## rhombohedral ZrTaC₂(112̄0) (#166), 9.6-Å-thick slab
PBEsol results
density of states within about 0.2 eV of the Fermi energy: 0.380 states/eV per atom

## tetragonal Mn₂ZnAl(110) (#123), 3.8-Å-thick slab
LDA results
density of states within about 0.2 eV of the Fermi energy: 0.994 states/eV per atom
spin polarisation near the Fermi level: -56.68 %
largest atomic spin magnetic moment: 3.614 Bohr magnetons